Calculated properties

We ran DFT (r2SCAN) on tetragonal CrCoIrPdPtZn3 (space group P4/nmm, #129) and found that its mass per unit volume is 12.33 g/cm^3, its signed distance to the hull of all other phases (positive above) is 66 meV per atom, its energy of cohesion is 4.03 eV/atom and its electronic density of states at the Fermi level N(EF) is 0.53 per eV per atom.
We ran r2SCAN+rVV10 on Rb2(NH2)Cl (space group Pmn21) and found that its mass per unit volume is 3.22 g/cm^3, its signed distance to the hull of all other phases (positive above) is 6 meV per atom and its energy of cohesion is 3.12 eV/atom.